Computed values

Calculations on an O atom (bonded to 1 Ga and 3 Zn; to 1 Ga and 2 Zn without the defect; 2.84 Å from the defect) at interstitial H (charge -1; as a hydroxyl; nearest metals Zn at 2.3 Å, Zn at 2.4 Å, Zn at 2.6 Å, Ga at 2.6 Å and Zn at 2.6 Å) in amorphous Ga-Zn oxide (Ga:Zn = 1:5) with HSE06 on r2SCAN geometries (remark: such values missed their lab check; a learned potential made the glass; metals trap two of the electrons, and in HSE06 such forms are almost never as stable as charge +1; includes a lasting rearrangement of the glass) yield a ¹⁷O C_Q of 3.13 MHz.
With HSE06 hybrid DFT, we obtain for O on C's site with added H near the interface of nitrided SiO2 on the polar faces of 4H-SiC (0.9 Å into the 4H-SiC from interface 1, the Si face, (0001), of 4H-SiC against nitrided SiO2) (remark: one site in one model; this method missed its lab check) a Fermi-contact term A_iso for Si-29, atom of highest spin density, q = +2 of -587.9 MHz.
Calculations on an indium-on-hafnium substitution complexed with the hydrogen interstitial in baddeleyite-type HfO2 (charge -1, spin 1/2, about C1 symmetry, nucleus: H with 1 O at 0.98 Å and 1 Hf at 2.38 Å, part of the defect, 2.38 Å from the atom with the most spin) with DD-PBE0 on HSE06 geometries (remark: this charge is never the stable one) yield a ¹H Fermi contact coupling of 7.49 MHz, a ¹H anisotropic hyperfine constant b (A∥ = a + 2b) of 1.98 MHz and a Voronoi spin population of the atom of 0.011 electrons.
Calculations on the gas-phase reaction WCl5 + Si(OH)(NH2)3 → W(OSi(NH2)3)Cl4 + HCl (second reactant: a molecular model of a silanol on nitride; surface modeled: silicon nitride) with ωB97M-V//ωB97X-D3(BJ) (remark: not checked against measurements; the new group bends back onto the metal, which a surface may not allow; strong spin-orbit coupling is left out) yield a ΔrH(298 K) of -114.4 kJ mol⁻¹, a molar Gibbs energy change on reaction at 100 °C and a pressure of 1 bar of -96.1 kJ mol⁻¹, a molar Gibbs energy change on reaction at 200 °C and a pressure of 1 bar of -90.9 kJ mol⁻¹, a molar Gibbs energy change on reaction at 300 °C and a pressure of 1 bar of -85.6 kJ mol⁻¹ and a molar Gibbs energy change on reaction at 400 °C and a pressure of 1 bar of -80.3 kJ mol⁻¹.
Calculations on CCHCH2CHC adsorbed on the Pt(111) surface with r2SCAN+rVV10//rev-vdW-DF2 (remark: the same calculation in rev-vdW-DF2 missed its lab check) yield an energy of formation from CH4(g) and H2(g) of 4.55 eV.
With HSE06 hybrid DFT, we obtain for an indium substitutional complexed with a zinc substitutional in c-Si (spin magnetic moments of 1 and 0 μB in charge states 0 and -1, respectively) (remark: from an extrapolated curve; such barriers missed their lab check, and real ones can be far lower) a classical thermal barrier for electron capture from the 1D configuration-coordinate model, starting charge state 0 of 1.70 eV.
With RPBE on r2SCAN geometries, we obtain for antimony diffusion by exchange with a vacancy in TaN (space group P-6m2) (substitutional on the Ta site, paired with a Ta vacancy, chemical potentials limited by the elemental phases or spontaneous vacancy formation, competing compounds neglected) (remark: the same calculation in r2SCAN missed its lab check; diffusion in real samples may be far faster) an Ea for diffusion, equilibrium cv, Ta-rich of 6.09 eV and an Ea for diffusion, equilibrium cv, N-rich of 4.20 eV.
With r2SCAN on HSE06 geometries, we obtain for Ca on Al's site next to Y on Al's site in wurtzite AlN (space group P63mc) (charge +1, spin 1, about Cs symmetry, nucleus: Al with 4 N at 1.85 to 1.95 Å, 1.95 Å from the atom with the most spin, mean of 2 alike) a ²⁷Al quadrupolar coupling constant of 8.92 MHz and a Voronoi spin population of the atom of -0.002 electrons.
With r2SCAN-D4//ωB97X-D3(BJ), we obtain for the gas-phase oxidative addition Rh(C2H4)Cp + HF → RhH(C2H4)CpF (remark: the same calculation in ωB97M-V missed its lab check on activation energies) an activation enthalpy at 298 K relative to the separated reactants on the singlet surface of -13.9 kJ mol⁻¹.
Calculations on the reaction MoO2Br2* + H* → MoO2Br* + HBr* on Si-terminated Mo5Si3(110) with RPBE//rev-vdW-DF2 (remark: a much lower path may exist) yield a reaction barrier referenced to the separately adsorbed reactants of 1.41 eV.
With HSE06 on r2SCAN+rVV10 geometries, we obtain for a free-standing (100) slab of tetragonal (P42/nmc) Hf0.5Zr0.5O2 with 7 cation layers (clean slab, Hf and Zr on alternating planes, indexed to a 3.6 × 3.6 × 5.2 Å bulk cell) (remark: not checked against measurements; it may have no barrier to the lower form; only metastable) a surface energy per unit area (mean of both faces) of 1.56 J/m2.
Calculations on a Ga atom (bonded to 5 O; 3.71 Å from the defect) at an O vacancy holding one H (charge -1; as H on metal; the missing O was bonded to 2 In and 2 Ga; nearest metals In at 1.9 Å, Ga at 1.9 Å, Ga at 2.1 Å, In at 2.6 Å and Ga at 3.5 Å) in amorphous indium gallium oxide with an atomic In:Ga ratio of 2:1 with r2SCAN meta-GGA (remark: not checked against measurements; a learned potential made the glass; metals trap two of the electrons, and in HSE06 such forms are almost never as stable as charge +1; without the cell's charged background, about 0.2 eV higher per unit of positive charge; with the core hole its sign may differ) yield an initial-state Ga 1s core-level binding energy shift relative to the Ga average in the defect-free film of 0.30 eV and an initial-state ΔBE(Ga 1s) vs. the same atom without the defect of -0.07 eV.